Relaxed structures from a DFT study of S on O's site next to interstitial F in SiO2 (P3221)

They can include metastable forms, forms that only their symmetry keeps from distorting, and reference structures, such as a clean host or a free molecule. Many lattices were held, and may come from another functional. Learned potentials proposed many of the starting structures, and made any amorphous part.

A supercell with the defect (1 F, 95 O, 1 S and 48 Si atoms, net moment 1 μB), relaxed in HSE06:
145
Lattice="-12.2981 4.2602 0 -2.4596 -12.7805 0 7.3788 4.2602 10.8321" pbc="T T T"
Si -6.052 -10.585 0.039
Si -3.619 -6.252 0.005
Si -10.97 -1.998 0
Si -1.12 -2.003 0.01
Si -8.679 2.259 0.1
O -12.017 -6.059 0.539
O -7.121 -6.128 0.579
O -4.593 -1.63 0.636
O -7.151 2.499 0.582
O -2.174 -6.021 0.675
O -9.523 -1.753 0.665
O -11.984 2.472 0.704
O -4.636 -10.377 0.763
O -9.592 -6.882 1.063
O -4.636 -6.773 1.14
O -11.999 -2.476 1.145
O -7.021 -2.455 1.148
O -2.17 -2.487 1.136
O -4.693 1.7 1.104
O -2.14 -10.996 1.242
O -9.539 1.823 1.395
Si -11.03 -6.552 1.713
Si -6.14 1.994 1.742
Si -6.104 -6.549 1.756
Si -1.15 -6.536 1.811
Si -8.483 -2.269 1.784
Si -3.618 -2.218 1.782
Si -3.594 -10.825 1.902
Si -11.041 2.022 1.929
O -8.909 -3.728 2.326
O -11.62 -7.865 2.426
O -6.573 -7.924 2.445
O -1.647 -7.939 2.434
O -4.203 -3.601 2.365
O -6.677 0.632 2.409
O 0.726 -3.623 2.545
O -1.589 0.564 2.568
O -10.89 -5.387 2.825
O -6.073 -5.376 2.866
O -6.023 3.117 2.895
O -3.532 -9.687 3.04
O -1.083 -5.45 3.005
O -8.457 -1.191 2.989
O -3.52 -1.153 2.986
O 1.271 -1.103 3.075
Si -9.907 -4.286 3.457
Si -5.138 -4.238 3.515
Si -7.538 -8.552 3.571
Si -2.577 -8.528 3.615
Si -7.548 -0.008 3.604
Si -10.021 4.285 3.633
Si -0.186 -4.302 3.685
Si -2.582 -0.049 3.683
O -10.756 -3.018 3.988
O -8.472 -7.399 4.196
O -3.523 -7.367 4.197
O -6.067 -3.112 4.193
O -8.482 1.111 4.29
O -3.512 1.112 4.294
O -1.15 -3.213 4.367
O 1.367 1.138 4.353
O -9.085 -4.906 4.695
O -4.201 -4.874 4.661
O -6.562 -0.603 4.735
O -4.169 3.598 4.744
O -8.983 3.661 4.698
O -1.636 -9.122 4.787
O 0.793 -4.912 4.821
O -1.711 -0.704 4.868
Si -8.547 -6.277 5.348
Si 1.465 -6.298 5.269
Si -3.671 -6.234 5.325
Si -6.057 -1.997 5.361
Si -8.495 2.293 5.389
Si -3.612 2.253 5.428
Si -1.202 -2.084 5.519
Si 1.295 2.282 5.48
O -7.106 -6.011 6.003
O -2.231 -5.947 6.008
O -4.575 -1.8 5.955
O -9.416 -1.735 5.973
O -7.029 2.504 6.019
O 0.263 -1.849 6.134
O -2.169 2.536 6.087
O 2.753 2.493 6.13
O -4.677 -6.758 6.473
O -7.075 5.999 6.512
S 0.363 -7.445 6.619
O -7.009 -2.471 6.575
O 2.801 -2.36 6.581
O -4.6 1.759 6.602
O -2.202 -2.568 6.692
O 0.281 1.85 6.652
Si -6.109 -6.518 7.166
Si -8.474 -2.24 7.195
Si -3.692 -2.244 7.231
Si -6.065 2.011 7.217
Si 3.816 1.988 7.238
Si 1.361 -2.181 7.26
Si -1.198 2.011 7.265
Si -1.823 -6.261 7.536
O -1.686 0.589 7.837
O -4.15 4.875 7.814
O -8.98 -3.619 7.854
O -6.591 0.636 7.865
O 3.328 0.606 7.889
O -2.034 -7.794 7.981
O 1.05 -3.552 8.019
O -4.329 -3.516 7.953
O -0.557 -5.491 8.154
O -6.056 -5.419 8.34
O 3.825 -5.366 8.341
O -3.653 -1.054 8.312
F -2.97 -5.531 8.373
O 1.355 -1.007 8.362
O -6.01 3.131 8.377
O 3.965 3.07 8.421
O -1.214 3.045 8.504
Si 2.408 -8.522 9.024
Si 0.056 -4.289 9.028
Si -7.539 0.019 9.015
Si -2.628 -0.026 8.993
Si 2.346 0.057 9.042
Si -5.048 4.26 9.007
Si -5.204 -4.269 9.074
Si -0.372 4.244 9.167
O -1.06 -3.28 9.612
O 1.455 -7.407 9.685
O -6.203 -3.167 9.704
O 3.841 -3.086 9.655
O -3.498 1.118 9.707
O 1.454 1.243 9.658
O -5.959 5.401 9.681
O -1.365 5.262 9.916
O -1.7 -0.766 10.083
O -4.1 3.626 10.148
O -6.651 -0.63 10.193
O 3.231 -0.605 10.215
O 0.733 3.697 10.206
O 5.809 3.656 10.187
O -4.387 -4.905 10.322
O 0.884 -4.905 10.259
Si -1.185 -2.134 10.749
Si -6.141 -2.017 10.831
Si 1.34 2.345 10.825
